First-principles data

an adatom of Al on the S face on free-standing monolayer WSSe (Janus 2H) was studied in hybrid DFT (HSE06) (remark: depends on the cell's size; the carrier is lower when delocalised; such values missed their lab check), where its acceptor ionization energy (0/1−) equals 2.52 eV, its charge-state transition level (0/1−) under the CBM equals -0.28 eV and its vacuum-aligned ε(0/-1) equals -3.29 eV.
Within B3LYP-D4/C-PCM with no outer waters, [TaO(C₆H₄NO₂)(OH)₃]- in aqueous media (distorted octahedral, singlet, ligand bound by 1 carboxyl O and 1 ring N; ligand, in any protonation state: picolinate) is found to have a bond length r(O-H) at the H bearing the most positive charge of 0.968 Å, a ZPE correction of 352.5 kJ mol⁻¹ and a CN_Ta of 6.
Within HISS + one-dimensional multiphonon theory with HSE06 coupling, interstitial Ni in alpha-Al2O3 in R-3c (net spin 1 μB at charge -1 and 0 μB at charge -2) (remark: one charge is never the lowest (negative U); one vibration describes it poorly; such values missed their lab check badly, and real capture can be far faster) is found to have an electron capture cross-section σn at room temperature via direct multiphonon emission, defect charge q = -1 before capture of 6.9e-16 cm².
An O atom (of a hydroxyl; neighbours Zn at 2.01 Å (which has 4 O), Zn at 2.04 Å (4 O), Zn at 2.24 Å (5 O); H at 0.987 Å; 0.99 Å from the defect) at interstitial H (charge -1; as a hydroxyl; nearest metals Zn at 2.3 Å, Zn at 2.3 Å, Ga at 2.4 Å, Zn at 2.4 Å and Zn at 2.6 Å) in amorphous Ga-Zn-O with Ga:Zn = 1:5 was studied in DFT (r2SCAN) (remark: not checked against measurements; a learned potential made the glass; it may ionize in a larger cell; metals trap two of the electrons, and in HSE06 such forms are almost never as stable as charge +1; without the cell's charged background, about 0.2 eV higher per unit of positive charge; with the core hole its sign may differ), where its O 1s binding energy shift without final-state effects, relative to the O average in the defect-free film equals 0.47 eV and its defect-induced initial-state shift in the O 1s binding energy of the same atom equals 0.35 eV.